{"formula": "WMoReS9", "sg": "P3m1", "xc": "GGA-PBE", "volume per atom [Å^3/atom]": 27.0}